Computed values

When CHCHCCO* dissociation into CHCHC* and CO* on Rh(100) is calculated with rev-vdW-DF2, the r‡(C–C), breaking bond is 1.92 Å, the magnitude of the imaginary frequency at the transition state in the rigid-slab approximation is 454 cm-1, the transition-state net Bader charge of the adsorbate is -0.61 e and the zero-point vibrational energy correction to the forward reaction barrier is -0.05 eV. When splitting of CH<sub>2</sub>CH* into CH<sub>2</sub>* + CH* on the mixed silicon/titanium-terminated Ti<sub>5</sub>Si<sub>3</sub>(0001) surface is calculated with rev-vdW-DF2 (remark: the program warned about an electronic state), the r‡(C–C), breaking bond is 2.05 Å, the magnitude of the imaginary frequency at the transition state in the rigid-slab approximation is 390 cm-1, the transition-state net Bader charge of the adsorbate is -1.84 e and the zero-point vibrational energy correction to the forward reaction barrier is -0.05 eV. We ran rev-vdW-DF2 on the reaction cyclo[CCHCH(O)CHCH]* → CHCCHCHCHO* on Pt(111) and found that its r‡(C–C), breaking bond is 2.31 Å, its magnitude of the imaginary frequency at the transition state in the rigid-slab approximation is 321 cm-1, its transition-state net Bader charge of the adsorbate is -0.19 e and its zero-point vibrational energy correction to the forward reaction barrier is -0.10 eV. When ring opening of adsorbed cyclo[CCCHCCH(O)CH] to CHCCCHCCHO* on Ir(100) is calculated with rev-vdW-DF2, the r‡(C–C), breaking bond is 2.13 Å, the magnitude of the imaginary frequency at the transition state in the rigid-slab approximation is 288 cm-1, the transition-state net Bader charge of the adsorbate is -0.81 e and the zero-point vibrational energy correction to the forward reaction barrier is -0.07 eV.